Simulation summary

Zr₂Fe₃Ge (P6₃/mmc) by r2SCAN, for the best-conducting or the mean polarisation (remark: above a zero of ε1 at 0.39 eV that is too damped to count) -> Epl of the lowest plasmon mode (best-conducting or average polarization) 18.02 eV
Zn2Si2AsP3 (C2) by HSEsol -> formation energy per atom -0.35 eV per atom